Simulation summary

Crystal & Symmetry & System & Functional & Remark & Surface energy per unit area [J/m²] \\
\hline
BiNiSe & P213, #198 & (201) facet & r2SCAN & - & 0.53 \\
CaIrO3 (calcium iridate) & Pnma, #62 & (301) facet & r2SCAN & - & 1.49 \\
Ba2BiNbO6 & R-3 & (11-20) surface & r²SCAN+rVV10 & may be polar & 1.29 \\
Ti2Si3 & Fmmm, #69 & (012) facet & r2SCAN & - & 1.58 \\
Sc6Se2S & P21/c, #14 & (110) facet & r2SCAN & - & 1.07 \\
HgIn4As4Se & R3m, #160 & (11-23) facet & r²SCAN+rVV10 & - & 0.68 \\
TiMo3 & Immm, #71 & (013) facet & r2SCAN & - & 3.10 \\
CaBeGe & P-6m2, #187 & (11-22) facet & r2SCAN & - & 1.09 \\
Mg3In2Se6 & C2/m, #12 & (131) facet & r2SCAN & - & 0.32 \\
YNb3O9 & P21/m & (10-1) surface & r2SCAN & - & 1.06 \\
Zn5TeSe4 & I-4m2 & (101) surface & r²SCAN+rVV10 & - & 0.59 \\
Zn2GeS4 & I-4 & (001) surface & r2SCAN & - & 0.61 \\
PrNHCl & P63mc & (10-10) surface & r²SCAN+rVV10 & - & 0.91 \\
Ni2NbGa & P63/mmc & (11-23) surface & r2SCAN & - & 2.53 \\
Mg3WO6 & P21/c, #14 & (11-3) facet & r2SCAN & - & 1.18 \\
Na6Ge2S7 & C2/c, #15 & (11-2) facet & r2SCAN & - & 0.28 \\
antiperovskite Sc3AlC & Pm-3m, #221 & (310) facet & r2SCAN & - & 1.90 \\
calcite-type indium orthoborate & R-3c, #167 & (10-14) facet & r2SCAN & - & 0.92 \\
Cs2SnTe5 & I4/mcm & (110) surface & r²SCAN+rVV10 & may be polar & 0.52 \\
Sr2CuCoN2 & P42/mnm, #136 & (112) facet & r2SCAN & - & 1.06 \\
Tl2B12H12 (thallium dodecahydro-closo-dodecaborate) & Fm-3, #202 & (210) facet & r²SCAN+rVV10 & - & 0.21 \\
Ca3PbSe4 & Pm-3m, #221 & (110) facet & r²SCAN+rVV10 & - & 0.69 \\
Sr4GaON3 & Pbca, #61 & (010) facet & r2SCAN & - & 0.61 \\
Ca3UO6 (tricalcium uranate) & P21/c, #14 & (010) facet & r2SCAN & - & 1.11 \\